LDA on r2SCAN+rVV10 geometries gives a Pca2_1 ZrO2 (001) slab in vacuum (6 cation layers) (polar axis ∥ c, 1×2 cell (53 Å²), F⁻ added on the (+) face and O→F substitution on the (−) face, 1 each per cell) (remark: not checked against measurements) an energy of the parent bulk crystal relative to the bulk monoclinic (P21/c) phase of 40.1 meV per cation and a vacuum level on the side the polarization points toward minus that on the opposite side of 0.41 eV. PBEsol on r2SCAN+rVV10 geometries predicts that a Pca2_1 HfO2 (001) slab in vacuum (6 cation layers) (c as polar axis, both surfaces F-substituted, each with 1 × (2 F for one O) per 26 Å², P+ and P− faces as cut) (remark: not checked against measurements) has an energy of the parent bulk crystal relative to the bulk monoclinic (P21/c) phase of 60.0 meV per cation. HSE06 on r2SCAN+rVV10 geometries gives a slab model of the tetragonal Hf0.5Zr0.5O2 (001) surface (P42/nmc, free-standing, 6 cation layers) (indexed on a 3.6 × 3.6 × 5.2 Å cell, Hf and Zr in alternate planes, in-plane lattice relaxed, with areas as cut, bare) (remark: not checked against measurements) an energy of the parent bulk crystal relative to the bulk monoclinic (P21/c) phase of 124.3 meV per cation.